According to r2SCAN+U+rVV10, HgMnCl$_{4}$ in No. 166 has a Curie transition temperature of 8.8 K, a T$_{MFA}$ of 24 K, a T$_{CW}$ of 24 K and an energy width of the spin-wave spectrum of 3.7 meV. According to r2SCAN, Hf2Ti3Ir in P63/mmc has a Curie transition temperature of 32 K, a T$_{MFA}$ of 41 K, a T$_{CW}$ of 41 K and an energy width of the spin-wave spectrum of 99 meV.